formula; case; method; remark; transition level below conduction band (+1/-1) [eV]
amorphous InGaZnO₄ with one O atom replaced by N; O site originally coordinated by Ga (2.02 Å) and three In (2.11, 2.16 and 2.29 Å); DFT-r2SCAN; "a learned potential made the glass; not checked against measurements, and a related check on crystals missed; the RPA puts such levels lower in energy; one site in one model; includes a lasting rearrangement of the glass"; 0.77